ωB97M-V//ωB97X-D3(BJ) run on gaseous TeF2, name: tellurium difluoride (remark: not checked against measurements) finished: vertical ionization energy = 9.34 eV, adiabatic ionization energy = 9.25 eV, vertical electron affinity = 0.70 eV, anion vertical detachment energy = 3.17 eV
r2SCAN-D4//ωB97X-D3(BJ) run on gaseous BHCl, name: chlorohydridoboron (remark: not checked against measurements) finished: vertical ionization energy = 8.89 eV, vertical electron affinity = 0.21 eV, adiabatic electron affinity = 0.44 eV, anion vertical detachment energy = 0.98 eV
ωB97M-V//ωB97X-D3(BJ) run on gaseous Ru(dmpd), name: (2,4-dimethylpentadienyl)ruthenium (remark: not checked against measurements) finished: vertical ionization energy = 5.71 eV, adiabatic ionization energy = 5.59 eV, vertical electron affinity = 0.29 eV, adiabatic electron affinity = 0.48 eV, anion vertical detachment energy = 0.51 eV
CCSD(T)//ωB97X-D3(BJ) run on gaseous ZrCp, name: (cyclopentadienyl)zirconium (remark: not checked against measurements; a ground state's spin is unsure) finished: vertical ionization energy = 5.43 eV, adiabatic ionization energy = 5.44 eV, vertical electron affinity = 0.85 eV, adiabatic electron affinity = 0.88 eV
CCSD(T)//ωB97X-D3(BJ) run on gaseous PO2Cl, name: chlorodioxophosphorus (remark: not checked against measurements) finished: vertical ionization energy = 12.44 eV, adiabatic ionization energy = 12.15 eV, vertical electron affinity = 0.58 eV, adiabatic electron affinity = 2.09 eV, anion vertical detachment energy = 3.37 eV
B2GP-PLYP-D3(BJ)//ωB97X-D3(BJ) run on gaseous TeH(NCO), name: hydrido(isocyanato)tellurium (remark: not checked against measurements) finished: vertical ionization energy = 8.78 eV, adiabatic ionization energy = 8.68 eV, vertical electron affinity = 0.42 eV, adiabatic electron affinity = 1.60 eV, anion vertical detachment energy = 2.87 eV
r2SCAN-D4//ωB97X-D3(BJ) run on gaseous ZrF4(NH3), name: amminetetrafluorozirconium (remark: not checked against measurements) finished: vertical ionization energy = 12.02 eV, adiabatic ionization energy (the cation is in loosely held pieces) = 10.20 eV
CCSD(T)//ωB97X-D3(BJ) run on gaseous FeI3, name: iron triiodide (remark: not checked against measurements) finished: vertical ionization energy = 9.15 eV, adiabatic ionization energy (the cation is rearranged) = 9.12 eV, adiabatic electron affinity = 4.07 eV
ωB97M-V//ωB97X-D3(BJ) run on gaseous Ga(NMe2), name: (dimethylamido)gallium finished: vertical ionization energy = 7.93 eV
B2GP-PLYP-D3(BJ)//ωB97X-D3(BJ) run on gaseous ZrCl3(NSi2H6), name: trichloro(disilylamido)zirconium (remark: not checked against measurements) finished: vertical ionization energy = 10.33 eV, adiabatic ionization energy = 9.57 eV, vertical electron affinity = 0.57 eV, adiabatic electron affinity = 1.26 eV, anion vertical detachment energy = 1.94 eV
ωB97M-V//ωB97X-D3(BJ) run on gaseous CoF2, name: cobalt difluoride (remark: not checked against measurements) finished: vertical ionization energy = 11.48 eV, adiabatic ionization energy = 11.25 eV, vertical electron affinity = 1.87 eV, adiabatic electron affinity = 1.95 eV, anion vertical detachment energy = 2.05 eV
B2GP-PLYP-D3(BJ)//ωB97X-D3(BJ) run on gaseous Zn(tBu)2, name: bis(tert-butyl)zinc finished: vertical ionization energy = 7.73 eV
B2GP-PLYP-D3(BJ)//ωB97X-D3(BJ) run on gaseous In(OSiH3), name: (siloxo)indium (remark: not checked against measurements) finished: vertical ionization energy = 9.83 eV, adiabatic ionization energy = 9.32 eV, vertical electron affinity = 0.17 eV, adiabatic electron affinity = 0.29 eV, anion vertical detachment energy = 0.43 eV
PBE0-D3(BJ)//ωB97X-D3(BJ) run on gaseous CuCp2, name: bis(cyclopentadienyl)copper (remark: not checked against measurements) finished: vertical ionization energy = 6.95 eV, adiabatic ionization energy (the cation is rearranged) = 6.25 eV, vertical electron affinity = 1.38 eV, anion vertical detachment energy (the anion is rearranged) = 2.26 eV
PBE0-D3(BJ)//ωB97X-D3(BJ) run on gaseous C2H5, name: ethyl radical (remark: not checked against measurements) finished: vertical ionization energy = 8.60 eV
CCSD(T)//ωB97X-D3(BJ) run on gaseous SiH2(OH2), name: aquadihydridosilicon (remark: not checked against measurements) finished: vertical ionization energy = 8.13 eV, adiabatic ionization energy = 7.36 eV, adiabatic electron affinity (the anion is in loosely held pieces) = 0.97 eV, anion vertical detachment energy (the anion is in loosely held pieces) = 1.50 eV
B2GP-PLYP-D3(BJ)//ωB97X-D3(BJ) run on gaseous Se(SiH3)2, name: bis(silyl)selenium (remark: not checked against measurements) finished: vertical ionization energy = 9.13 eV, adiabatic ionization energy = 8.75 eV
CCSD(T)//ωB97X-D3(BJ) run on gaseous CrS2, name: chromium disulfide (remark: not checked against measurements) finished: vertical ionization energy = 8.65 eV, adiabatic ionization energy (the cation is rearranged) = 6.91 eV, adiabatic electron affinity = 3.44 eV, anion vertical detachment energy = 3.93 eV
PBE0-D3(BJ)//ωB97X-D3(BJ) run on gaseous TiCpBr3, name: tribromo(cyclopentadienyl)titanium (remark: not checked against measurements) finished: vertical ionization energy = 9.08 eV, adiabatic ionization energy = 9.11 eV, vertical electron affinity = 1.90 eV, adiabatic electron affinity = 2.35 eV, anion vertical detachment energy = 2.59 eV
ωB97M-V//ωB97X-D3(BJ) run on gaseous Me2CO, name: acetone finished: vertical ionization energy = 9.67 eV, adiabatic ionization energy = 9.54 eV
PBE0-D3(BJ)//ωB97X-D3(BJ) run on gaseous LiCp, name: (cyclopentadienyl)lithium (remark: not checked against measurements) finished: vertical ionization energy = 8.01 eV, adiabatic ionization energy = 7.58 eV
B2GP-PLYP-D3(BJ)//ωB97X-D3(BJ) run on gaseous SnMe2Br2, name: dibromodimethyltin (remark: not checked against measurements) finished: vertical ionization energy = 9.85 eV, adiabatic ionization energy = 9.37 eV, adiabatic electron affinity = 1.28 eV, anion vertical detachment energy = 2.76 eV
ωB97M-V//ωB97X-D3(BJ) run on gaseous BMe(OH2), name: aqua(methyl)boron (remark: not checked against measurements) finished: vertical ionization energy = 9.34 eV, adiabatic ionization energy = 6.51 eV
PBE0-D3(BJ)//ωB97X-D3(BJ) run on gaseous AlH3(SMe2), name: (dimethyl sulfide)trihydridoaluminium (remark: not checked against measurements) finished: vertical ionization energy = 9.67 eV, adiabatic ionization energy = 8.63 eV, adiabatic electron affinity (the anion is in loosely held pieces) = 0.38 eV, anion vertical detachment energy (the anion is in loosely held pieces) = 3.67 eV